First-principles data

rhombohedral ordered In₂S₁.₅Se₁.₅ (R32), under biaxial strain of -2.4% in the (10-10) plane by r2SCAN => energy relative to the unstrained cell 8.713 meV/atom, mean in-plane stress, positive in tension -2.392 GPa
orthorhombic Na₂AgCuO₄ (Amm2), under biaxial strain of +0.5% in the (100) plane by PBE => energy relative to the unstrained cell 0.083 meV/atom, mean in-plane stress, positive in tension 0.426 GPa
monoclinic WGeSiO₆ (P2), +3% axial strain in the [001] direction by MACE-MPA-0 (machine-learned potential) => energy relative to the unstrained cell 1.756 meV/atom, uniaxial stress, positive in tension 1.213 GPa
trigonal In₂AlAsSb₂ (P3m1), under biaxial strain of +3% in the (0001) plane by r2SCAN => energy relative to the unstrained cell 17.62 meV/atom, mean in-plane stress, positive in tension 2.913 GPa
Co2Ni2GeSi3 (Pm), +3% biaxial strain in the (001) plane by SevenNet-0 (machine-learned potential) => energy relative to the unstrained cell 12.45 meV/atom, mean in-plane stress, positive in tension 5.173 GPa
tetragonal Fe₂CoNi₂ (I4mm), uniaxially strained by -3.6% along [001], zero transverse strain by MEAM (force field) => energy relative to the unstrained cell 12.34 meV/atom, uniaxial stress, positive in tension -9.957 GPa
stannite copper zinc tin selenide, +1.6% axial strain in the [100] direction by r2SCAN => energy relative to the unstrained cell 0.793 meV/atom, uniaxial stress, positive in tension 0.731 GPa
Sr2ZrSnO6 (I4/m), -1% biaxial strain in the (110) plane by PBE => energy relative to the unstrained cell 2.790 meV/atom, mean in-plane stress, positive in tension -3.196 GPa
27R-carborundum (R3m), uniaxially strained by +2% along [1-100], zero transverse strain by EDIP (force field) => energy relative to the unstrained cell 5.521 meV/atom, uniaxial stress, positive in tension 8.434 GPa
orthorhombic Fe₂Co₂PtNi (Amm2), under biaxial strain of +2.4% in the (010) plane by PET-OMat-S (machine-learned potential) => energy relative to the unstrained cell 7.994 meV/atom, mean in-plane stress, positive in tension 4.106 GPa
rutile-type ruthenia, under biaxial strain of +2.4% in the (001) plane by MACE-MPA-0 (machine-learned potential) => energy relative to the unstrained cell 8.492 meV/atom, mean in-plane stress, positive in tension 5.119 GPa
wurtzite boron nitride, under biaxial strain of -1% in the (10-10) plane by PBEsol => energy relative to the unstrained cell 4.103 meV/atom, mean in-plane stress, positive in tension -10.86 GPa
monoclinic FeCo₂Pt (Cm), -1.5% axial strain in the [001] direction by SevenNet-l3i5 (machine-learned potential) => energy relative to the unstrained cell 2.570 meV/atom, uniaxial stress, positive in tension -4.469 GPa
orthorhombic TiTaMo₂ (Imm2), under biaxial strain of +1% in the (100) plane by SevenNet-0 (machine-learned potential) => energy relative to the unstrained cell 1.812 meV/atom, mean in-plane stress, positive in tension 1.752 GPa
SnGeO4 (P21/c), -0.5% biaxial strain in the (001) plane by rigid-ion Morse (force field) => energy relative to the unstrained cell 0.786 meV/atom, mean in-plane stress, positive in tension -2.389 GPa
VReS₄, isolated sheet, +4.5% uniaxial strain along the shortest lattice vector by r2SCAN => energy relative to the unstrained cell 20.90 meV/atom, uniaxial stress, positive in tension 5.026 N/m